[GGA-PBEsol] HgInPSe in R3m: max. Γ phonon freq. (computed cell) = 332.3 cm⁻¹
[HSE] CdZn3Te3Se in Pmm2: max. Γ phonon freq. (computed cell) = 192.8 cm⁻¹, CdZn3Se4–CdZn3Te4 mixing energy (Pmm2 endmembers as reference) = 18.48 meV/atom
[GGA-PBEsol] CsKTlTaSe4 in I222: max. Γ phonon freq. (computed cell) = 272.5 cm⁻¹, K2TlTaSe4–Cs2TlTaSe4 mixing energy (I-42m endmembers as reference) = 3.052 meV/atom
[r²SCAN] RbCsAg2Te2 in C2/m: max. Γ phonon freq. (computed cell) = 139.6 cm⁻¹
[GGA-PBEsol] NaBeAs in P63/mmc: max. Γ phonon freq. (computed cell) = 607.8 cm⁻¹
[r²SCAN] Cu2CdSnTe3S in Cm: max. Γ phonon freq. (computed cell) = 287.6 cm⁻¹, Cu2CdSnTe4–Cu2CdSnS4 mixing energy (I-42m endmembers as reference) = 20.40 meV/atom
[GGA-PBEsol] Ag2ZnGeSe2S2 in C2: max. Γ phonon freq. (computed cell) = 351.9 cm⁻¹, Ag2ZnGeS4–Ag2ZnGeSe4 mixing energy (I-42m endmembers as reference) = 0.843 meV/atom
[MACE-MPA-0 (machine-learned potential)] 9R-ZnS: max. Γ phonon freq. (computed cell) = 311.2 cm⁻¹
[r2SCAN+D3(BJ)] Mo2O2BrCl7 in P1: max. Γ phonon freq. (computed cell) = 1004 cm⁻¹, MoOCl4–MoOBr4 mixing energy (I4 endmembers as reference) = 1.158 meV/atom
[r²SCAN] CsKRb2Li4Te4 in I4mm: max. Γ phonon freq. (computed cell) = 318.4 cm⁻¹, CsRbLi2Te2–KRbLi2Te2 mixing energy (P4mm endmembers as reference) = 2.066 meV/atom
[PET-OMat-S (machine-learned potential)] Ti2CoS3 in P6322 (remark: not the ground state): max. Γ phonon freq. (computed cell) = 386.3 cm⁻¹
[r²SCAN] SrAlGaTe4 in I222: max. Γ phonon freq. (computed cell) = 324.2 cm⁻¹, SrAl2Te4–SrGa2Te4 mixing energy (I422 endmembers as reference) = 1.478 meV/atom
[GGA-PBEsol] Fe2AlV in Cmmm: max. Γ phonon freq. (computed cell) = 418.0 cm⁻¹
[PET-OMat-S (machine-learned potential)] eta-Mn3N2 in I4/mmm, -1.6% uniaxial strain along [001]: max. Γ phonon freq. (computed cell) = 583.0 cm⁻¹
[r²SCAN] CsSnBr3 in R-3c: max. Γ phonon freq. (computed cell) = 153.2 cm⁻¹
[r²SCAN] fluorite CdF2 in Fm-3m: max. Γ phonon freq. (computed cell) = 407.0 cm⁻¹
[PET-MAD-S 1.6 (machine-learned potential)] Pb3STeSe in Cmcm: max. Γ phonon freq. (computed cell) = 170.7 cm⁻¹
[EAM (force field)] Ag2CuAl in P4/mmm (remark: doubtful: it relaxed to a cell whose proportions differ from the given one's by over 8%): max. Γ phonon freq. (computed cell) = 290.1 cm⁻¹
[r²SCAN] CuInS2 in C2/m: max. Γ phonon freq. (computed cell) = 421.2 cm⁻¹
[SevenNet-0+D3(BJ) (machine-learned potential)] wurtzite CdO in P63mc: max. Γ phonon freq. (computed cell) = 432.4 cm⁻¹
[MACE-MPA-0 (machine-learned potential)] PbCu2O2 in I41/amd: max. Γ phonon freq. (computed cell) = 574.0 cm⁻¹
[HSE06+D3] Be3ZnAt8 in C2: max. Γ phonon freq. (computed cell) = 456.0 cm⁻¹, BeAt2–ZnAt2 mixing energy (Ibam endmembers as reference) = 3.948 meV/atom
[MEAM (force field)] FeMn4 in I4/m, under 12 GPa: max. Γ phonon freq. (computed cell) = 238.1 cm⁻¹
[r2SCAN+D3(BJ)] Zr2SnSe5Te in Cm: max. Γ phonon freq. (computed cell) = 249.3 cm⁻¹